Simulation summary

DFT-HSE06 gives tetragonal NpRb₂I₅Cl in I4mm, #107 a theoretical minimum direct band gap of 2.22 eV.

DFT-r2SCAN predicts that tetragonal Pd₇ZrAs₂ in I4/mmm, #139 has a color coordinate L* of 80, an a* of -3, a colour coordinate b* of 3 and a CIE 1976 a,b chroma of 4.

r²SCAN+rVV10 predicts that triclinic C₂₄H₃₆F₃NO₂ in P1, #1 has a band gap pressure coefficient of -32.6 meV/GPa, a theoretical slope of Eg versus the natural logarithm of volume of 0.35 eV, a theoretical change in the smallest direct energy gap per unit volumetric strain of 0.27 eV and an inverse volume compressibility of 10.9 GPa.

r²SCAN+rVV10 predicts that tetragonal NpCs₂Br₅Cl in I4mm, #107 has an electron effective mass of 12.00 mₑ.

DFT-r2SCAN gives monoclinic RhCuAg₂F₆ in P2₁/c, #14 an average QTAIM charge of Ag of 0.81 e, an average QTAIM charge of Cu of 1.08 e, an average QTAIM charge of Rh of 1.49 e and an average QTAIM charge of F of -0.70 e.

DFT-r2SCAN predicts that hexagonal Sn₃Hf₅N in P6₃/mcm, #193 has a R(450 nm) of 47 %, a R(550 nm) of 47 %, a R(633 nm) of 48 % and a R(650 nm) of 48 %.

r²SCAN shifted to the HSE06 gap predicts that orthorhombic Np₃S₅ in Pnma, #62 has a long-wavelength refractive index of 3.09, an ε∞ of 9.55, a refractive index at 589 nm of 3.01, a birefringence in the long-wavelength limit of 0.189, a Δn(589 nm) of 0.208 and a photon energy at which the direct absorption coefficient reaches 1 μm⁻¹ of 1.17 eV.

r²SCAN+U gives triclinic MgMnVP₂O₈F₂ in P1̄, #2 a C24 of 15.6 GPa, a C25 of 29.4 GPa, a C26 of 12.5 GPa, a C34 of 6.7 GPa, a C35 of 2.8 GPa and a C36 of 3.1 GPa.

DFT-r2SCAN predicts that monoclinic In₂IrBa₈ in C2/m, #12 has an Ir local moment of -0.07 Bohr magnetons.

DFT-r2SCAN gives tetragonal Pt₂ZrSc₂ in P4/mbm, #127 a product of resistivity and electron mean free path along the least favourable axis of 16.6 ×10⁻¹⁶ Ω m².

DFT-r2SCAN gives monoclinic Ag₂MgC₂O₆ in C2/m, #12 a theoretical density of 4.91 g/cc.

DFT-r2SCAN gives Li4BiInO6 in C2 a me* (4° from [101]) of 0.49 mₑ, an electron mass parallel to the b-axis of 0.53 mₑ and a me* (6° from [101̄]) of 0.60 mₑ.

r²SCAN+rVV10 predicts that monoclinic BiHF₁₀B₂ in P2₁/m, #11 has a distance to the convex hull of 0.0 meV/atom, a cohesive energy of the solid of 4.65 eV atom⁻¹, a theoretical density of 4.30 g/cc and a formation energy per atom including spin-orbit coupling of -2.724 eV atom⁻¹.

r²SCAN+U gives trigonal Cr₂NiPbO₈ in P3̄m1, #164 a V/N of 14.3 Å3/atom.

r²SCAN+rVV10 predicts that rhombohedral ordered Zr₀.₂₅Ti₀.₇₅Se₂ in R3̄m, #166 has an average QTAIM charge of Zr of 1.99 e, an average QTAIM charge of Ti of 1.72 e and an average QTAIM charge of Se of -0.90 e.

DFT-r2SCAN gives cubic RuUK₂O₆ in Fm3̄m, #225 a reflection dip wavelength λ_dip of 610 nm and a reflectance at the dip of 17 %.

DFT-r2SCAN predicts that orthorhombic MgCu₂O₄ in Cmcm, #63 has an average spin moment per Cu atom including induced moments of 1.46 Bohr magnetons.

r²SCAN+rVV10 gives cubic CuYbK₂Cl₆ in Fm3̄m, #225 an ε2 at 3 eV excluding the intraband (Drude) term of 0.09 and an ε2 at 5 eV excluding the intraband (Drude) term of 0.79.

DFT-r2SCAN gives Zr2NiGa3 in Cm a C44 of 89.9 GPa, a C55 of 66.4 GPa, a C66 of 89.4 GPa, a C15 of -2.2 GPa, a C25 of 10.1 GPa and a C35 of 7.3 GPa.

DFT-r2SCAN gives Y2RhAl in P21/m a ħω_p (intraband, unscreened) of 3.12 eV, a smallest eigenvalue of the unscreened plasma frequency tensor of 2.52 eV, a lowest plasmon energy ħω_pl of 13.37 eV, a plasmonic quality factor −ε1/ε2 at 633 nm of 0.60, an absorptance averaged over the solar spectrum in the opaque limit of 38 % and a luminous transmittance of a 10 nm thick film of 35 %.

DFT-r2SCAN predicts that tetragonal ordered Ba₀.₂Sr₀.₈Zn in P4/mmm, #123 has a product of resistivity and electron mean free path along the least favourable axis of 25.3 ×10⁻¹⁶ Ω m².

DFT-r2SCAN gives rhombohedral Al₃AgGd₂ in R3̄m, #166 a principal component of the electric field gradient at the gadolinium site of 7.43 ×10²¹ V/m², a (Vxx − Vyy)/Vzz at the Gd site of 0.00, a magnitude of the Gd quadrupole coupling constant of 228 MHz, a max. NQR freq. (Gd) of 114 MHz, a principal component of the electric field gradient at the silver site of 1.78 ×10²¹ V/m² and a (Vxx − Vyy)/Vzz at the Ag site of 0.00.

DFT-r2SCAN predicts that tetragonal TlPd₅P in P4/mmm, #123 has an average interband ε₂ between 800 and 2500 nm of 45.

DFT-r2SCAN predicts that hexagonal Au₂Nb in P6/mmm, #191 has a C11 of 317 GPa, a C12 of 167 GPa, a C13 of 100 GPa, a C33 of 401 GPa and a C44 of 43.3 GPa.